Computed values

Crystal & Space group & Functional & Result & experiment \\
\hline
NaCa9 & No. 123 & r2SCAN & D_calc 1.50 g cm⁻³; energy relative to the most stable decomposition products 15 meV atom⁻¹; cohesive energy (E_coh) 1.97 eV atom⁻¹; DOS at EF 1.18 per eV per atom & - \\
CsPdF3 & No. 221 & r2SCAN & D_calc 5.90 g cm⁻³; energy relative to the most stable decomposition products -21 meV atom⁻¹; cohesive energy (E_coh) 3.63 eV atom⁻¹ & - \\
CuCdBr3 & No. 9 & r2SCAN+rVV10 & D_calc 5.01 g cm⁻³; cohesive energy (E_coh) 2.69 eV atom⁻¹ & - \\
SrCo3O6 & No. 8 & r2SCAN+U & D_calc 4.99 g cm⁻³; energy relative to the most stable decomposition products 11 meV atom⁻¹ & - \\
La2PtGe6 & No. 8 & r2SCAN & D_calc 7.49 g cm⁻³; energy relative to the most stable decomposition products 69 meV atom⁻¹; cohesive energy (E_coh) 4.72 eV atom⁻¹; DOS at EF 0.25 per eV per atom & - \\
HgO & No. 138 & r2SCAN+rVV10 & D_calc 10.06 g cm⁻³; cohesive energy (E_coh) 2.19 eV atom⁻¹ & HgO (Pnma): cohesive energy = 401.32 kJ/mol (298 K); HgO (montroydite, orthorhombic, Pnma): density = 11.1 g/cm³ (277 K) \\
Tl2Pt3S4 & P2/m & r2SCAN+rVV10 & D_calc 9.75 g cm⁻³; cohesive energy (E_coh) 4.40 eV atom⁻¹ & - \\
KSi3AsSe5 & P1 & r2SCAN & D_calc 3.70 g cm⁻³; energy relative to the most stable decomposition products 49 meV atom⁻¹; cohesive energy (E_coh) 3.64 eV atom⁻¹ & - \\
YHfSbO6 & No. 163 & PBE & D_calc 6.59 g cm⁻³; cohesive energy (E_coh) 6.23 eV atom⁻¹ & - \\
As3PO2S4 & No. 2 & r2SCAN+D4 & D_calc 2.98 g cm⁻³; energy relative to the most stable decomposition products 84 meV atom⁻¹ & - \\
CsCaBi & No. 129 & r2SCAN & D_calc 4.63 g cm⁻³; energy relative to the most stable decomposition products -117 meV atom⁻¹; cohesive energy (E_coh) 2.61 eV atom⁻¹ & - \\
HfRuSi & No. 189 & r2SCAN & D_calc 10.98 g cm⁻³; energy relative to the most stable decomposition products 12 meV atom⁻¹; cohesive energy (E_coh) 6.76 eV atom⁻¹; DOS at EF 0.38 per eV per atom & - \\
ScHfSi & I4/mmm & PBE & D_calc 6.96 g cm⁻³; energy relative to the most stable decomposition products 144 meV atom⁻¹; cohesive energy (E_coh) 5.60 eV atom⁻¹; DOS at EF 1.13 per eV per atom & - \\
LiYbAs & No. 189 & r2SCAN+rVV10 & D_calc 7.13 g cm⁻³; energy relative to the most stable decomposition products -48 meV atom⁻¹; cohesive energy (E_coh) 3.52 eV atom⁻¹; DOS at EF 0.13 per eV per atom & - \\
HfTi2 & No. 191 & r2SCAN & D_calc 8.04 g cm⁻³; cohesive energy (E_coh) 5.25 eV atom⁻¹; DOS at EF 0.77 per eV per atom & - \\
CoNbF6 & P-1 & r2SCAN+U & D_calc 3.99 g cm⁻³; energy relative to the most stable decomposition products 39 meV atom⁻¹ & - \\
MnFeN2 & F-43m & r2SCAN & D_calc 5.34 g cm⁻³; energy relative to the most stable decomposition products 72 meV atom⁻¹; cohesive energy (E_coh) 4.66 eV atom⁻¹; DOS at EF 0.35 per eV per atom & - \\
PtSi2As2 & No. 9 & r2SCAN+rVV10 & D_calc 7.27 g cm⁻³; cohesive energy (E_coh) 4.72 eV atom⁻¹; DOS at EF 0.024 per eV per atom & - \\
Cr(SO4)F & P4/n & r2SCAN+U & D_calc 3.71 g cm⁻³ & - \\
SrRhP & P63/mmc & PBEsol & D_calc 5.86 g cm⁻³; DOS at EF 0.94 per eV per atom & - \\
Eu3PI3 & No. 9 & r2SCAN+rVV10 & D_calc 6.19 g cm⁻³; energy relative to the most stable decomposition products 130 meV atom⁻¹; cohesive energy (E_coh) 3.80 eV atom⁻¹ & - \\
LaRe4Al8 & I4/mmm & r2SCAN & D_calc 8.47 g cm⁻³; cohesive energy (E_coh) 5.21 eV atom⁻¹; DOS at EF 0.34 per eV per atom & - \\
Na2La2Ti3O10 & I4/mmm & r2SCAN & D_calc 4.94 g cm⁻³; energy relative to the most stable decomposition products 0 meV atom⁻¹; cohesive energy (E_coh) 6.38 eV atom⁻¹ & - \\
YGe2 & No. 191 & PBE & D_calc 5.90 g cm⁻³; cohesive energy (E_coh) 4.39 eV atom⁻¹; DOS at EF 0.48 per eV per atom & - \\